Computed values

Within r2SCAN+rVV10, Lu3ZnP3S (space group R3m) is found to have a B0 of 90 GPa.
Within HSE, Rh₂MoO₆ (space group P2) is found to have a calculated minimum direct band gap of 0.98 eV.
Within r²SCAN, KAgAc₂Se₄ (space group R3̄m) is found to have a density of 6.11 g/cc.
Ca₂Be₂ZrN₄ (space group R3̄m) was studied in r²SCAN, where its E_form equals -1.41 eV/atom.
CeNiCu (space group Pnma) was studied in r²SCAN, where its energy gain of the FM state over the most stable alternative spin configuration equals 5.9 meV per magnetic atom.
Within r2SCAN+rVV10, Hg₂Au₃Sc₃S₈ (space group R3̄m) is found to have an E_form of -1.01 eV/atom.
LiScBr₄ (space group Pmc2₁) was studied in r²SCAN, where its r2SCAN electronic dielectric constant equals 3.78.
Fr₂SnAs₂ (space group Ibam) was studied in r2SCAN+rVV10, where its magnetic moment equals 0.00 μ_B/atom.
Within r²SCAN, PdCuBe2 (space group Fm-3m) is found to have a magnetic moment of 0.00 μ_B/atom.
Li₃FeSe₂I₂ (space group Pmc2₁) was studied in r2SCAN+rVV10, where its maximum local magnetic moment equals 3.52 μB, its magnetization equals 0.00 T and its energy gain of the FM state over the most stable alternative spin configuration equals -408 meV per magnetic atom.
FeCrO4 (space group I-4) (share: 35) was studied in HSE06 with 35% exact exchange, where its HSE06 gap at a Fock exchange fraction of 35% equals 2.66 eV.
Within r2SCAN+rVV10, Mg3Sb2 (space group P42/nmc) is found to have a magnetic moment of 0.00 μ_B/atom.
Experimentally, MgF2 (P42/mnm) has a formation enthalpy of -1124.2 kJ/mol, or -3.8839 eV/atom (sellaite, 298.15 K). rutile magnesium difluoride was studied in GGA-PBE, where its E_form equals -3.52 eV/atom.
BaReO3Cl3 (space group P31c) was studied in a learned potential, harmonic, on a structure that the potential relaxed and DFT didn't, where its MLIP-predicted lowest ω_opt(Γ) (< 0 if imaginary) equals 36 1/cm, its ML-potential frequency of the top Gamma-point phonon excluding the LO shift equals 962 1/cm, its minimum phonon frequency over cell-doubling q-points with a machine-learned interatomic potential (negative values denote imaginary frequencies) equals 18 1/cm, its frequency of the most unstable phonon mode with a machine-learned interatomic potential (negative, or 0 if all modes are stable) equals 0 1/cm, its highest phonon frequency from a machine-learned interatomic potential equals 962 1/cm and its average phonon frequency from a machine-learning interatomic potential equals 279 1/cm.
K2PdS2 (space group Immm) was studied in HSEsol, where its calculated minimum direct band gap equals 2.83 eV, its density equals 3.52 g/cc and its decomposition energy ΔEd (compound minus competing phases) equals -69 meV/atom.
AgBi2F12 (space group P-1) was studied in GGA-PBE, where its density equals 4.64 g/cc, its decomposition energy ΔEd (compound minus competing phases) equals -7 meV/atom and its cohesive energy equals 3.11 eV/atom.